Simulation summary

formula	case	theory	remark	work function [eV]
HfTaSSe3	sheet	DFT (PBEsol)	doubtful	4.99